Calculated properties

| formula | space group | system | method | remark | result |
|---|---|---|---|---|---|
| Cu3SSe2TaTe | Cm | - | DFT-r2SCAN | signs depend on the cell's orientation | piezo coefficient d11 1.1 pC/N; piezo coefficient d12 -0.1 pC/N; piezo coefficient d13 0.8 pC/N; piezo coefficient d15 -4.8 pC/N; piezo coefficient d24 4.6 pC/N; piezo coefficient d26 -1.0 pC/N |
| Al2InP3 | Cc | - | DFT-r2SCAN | - | maximum phonon wavenumber 478 1/cm; maximum ω_LO(Γ) 478 1/cm; first moment of the normalized phonon density of states 274 1/cm; equivalent Debye temperature for the first phonon frequency moment 525 K; max. phononic bandgap width 26 1/cm; zero-point vibrational energy (ZPVE) 50.9 meV/atom |
| Cu3O12V4Y | C2/m | - | r2SCAN+U | - | average volume per atom 9.8 Å³ per atom |
| LiBaP | P63/mmc | - | HSE06 with spin–orbit coupling | - | intrinsic carrier density at 900 K 4.1e+15 per cm³ |
| clinopyroxene O3SiZn | - | holes | r2SCAN with spin–orbit coupling | - | Seebeck coefficient at room temperature and a carrier concentration of 1e+18 cm⁻³ 697 μV/K; Seebeck coefficient at room temperature and a carrier concentration of 1e+19 cm⁻³ 499 μV/K; Seebeck coefficient at room temperature and a carrier concentration of 1e+20 cm⁻³ 308 μV/K; Seebeck coefficient at room temperature and a carrier concentration of 1e+21 cm⁻³ 151 μV/K |
| cuprite (Cu2O) | - | electrons | r2SCAN with spin–orbit coupling | The undoped crystal's own electrons and holes change the coefficient by 10 μV/K or more up to 10¹⁹ per cm³ at 900 K, and the second set's often at heavier doping and lower temperature too. Those values hang on the gap, and on giving electrons and holes the same relaxation time. r2SCAN usually makes a gap too narrow. HSE06 gives these bands a gap of 1.92 eV | Seebeck coefficient at room temperature and a carrier concentration of 1e+18 cm⁻³ -486 μV/K; Seebeck coefficient at room temperature and a carrier concentration of 1e+19 cm⁻³ -290 μV/K; Seebeck coefficient at room temperature and a carrier concentration of 1e+20 cm⁻³ -118 μV/K; Seebeck coefficient at room temperature and a carrier concentration of 1e+21 cm⁻³ -29 μV/K |
| Ba2OSb2Zn2 | P63/mmc | - | r2SCAN+rVV10 | - | Ba RMS displacement per axis at 0 K 0.039 Å; Zn RMS displacement per axis at 0 K 0.046 Å; Sb RMS displacement per axis at 0 K 0.038 Å; O RMS displacement per axis at 0 K 0.061 Å |
| NaPt2Se3 | P63mc | - | DFT-r2SCAN | - | stiffness coefficient c11 96.1 GPa; stiffness coefficient c12 35.7 GPa; stiffness coefficient c13 21.1 GPa; stiffness coefficient c33 34.1 GPa; stiffness coefficient c44 8.9 GPa |
| Bi2Pb2Se5 | P-3m1 | holes | HSE06 with spin–orbit coupling | - | Seebeck coefficient at 600 K and a carrier concentration of 1e+18 cm⁻³ 226 μV/K; Seebeck coefficient at 600 K and a carrier concentration of 1e+19 cm⁻³ 399 μV/K; Seebeck coefficient at 600 K and a carrier concentration of 1e+20 cm⁻³ 246 μV/K; Seebeck coefficient at 600 K and a carrier concentration of 1e+21 cm⁻³ 93 μV/K |
| AuGeLa3S7 | P63 | - | DFT-r2SCAN | signs depend on the cell's orientation | d31 coefficient for second-harmonic generation 6.88 pm/V; d33 coefficient for second-harmonic generation -0.20 pm/V |
| F6PdRh | P21/c | - | r2SCAN and HSE06 | - | optical dielectric constant 4.83; vibrational part of the static dielectric constant 2.30; index of refraction (n) 2.20; birefringence 0.226; reflectivity below the band gap 0.140; electronic dipole polarizability 13.4 Å³ per formula unit |
| Cl4OsSc4 | C2/c | T/K = 300 | DFT-r2SCAN | - | heat-carrier mean free path (median) 24 nm; median phonon group velocity (heat-carrying modes) 2.6 km/s; thermal-conductivity-weighted median phonon lifetime 8.0 ps |